Calculated properties

Crystal; Space group; System; Functional; Remark; Result
amorphous InGaZnO4 (cooled at 3 K/ps); -; "In atom (bonded to 5 O and 1 H; to 6 O without the defect; 1.98 Å from the defect) at an O vacancy holding two H (charge 0; as two H on metals; the missing O was bonded to 2 In and 1 Ga; nearest metals Ga at 1.9 Å, In at 2.0 Å, In at 2.5 Å, Zn at 3.1 Å and Ga at 3.4 Å)"; DFT (r2SCAN); "not checked against measurements; a learned potential made the glass; with the core hole its sign may differ"; "initial-state chemical shift of the In 1s binding energy from its mean in the defect-free film 0.54 eV; initial-state chemical shift of the In 1s XPS binding energy from the same atom's defect-free value 0.40 eV"
WC (tungsten carbide); P-6m2, #187; isolated 1.26 nm thick (10-10) slab, 10 atomic layers thick, inequivalent surfaces, C termination on top, current in the [0001] direction at 300 K; PBEsol + non-self-consistent spin-orbit coupling on rescaled r2SCAN geometries; "not checked against measurements; functionals differ widely on its moments"; "ballistic conductance divided by width (G_b/W) 9.99 G₀/nm; Sharvin conductance per unit cross section G_Sh/A 0.616 ×10¹⁵ S/m²; conductance per unit cross section relative to bulk in the ballistic limit 2.58; fraction of bulk conductivity at the same constant scattering time 2.06"
the gas-phase dissociation ZrOCl2 → ZrOCl + Cl; -; -; B2GP-PLYP-D3(BJ)//ωB97X-D3(BJ); not checked against measurements; D_0 5.06 eV
amorphous silicon oxycarbide with 9% C and no H (modelled as Si42C10O64); -; reaction Si-O + H2 → Si-H + H-O of one molecule with one Si-O bond, at one 1.63 Å bond picked as typical, with the attacked Si bonded to 4 O, and the leaving O to 2 Si at an angle of 134° to the bond, with the molecule beside it, before it reacts; r2SCAN+rVV10; the glass is a bond-switching model; "interatomic distance from the attacked Si center to the leaving-group O 1.63 Å; Si···H separation of the attacked centre and the guest molecule's attacking atom 2.96 Å; internuclear distance r between the attacking and transferred H atoms of the molecule 0.74 Å; distance between the leaving-group oxygen and the transferring hydrogen 2.39 Å"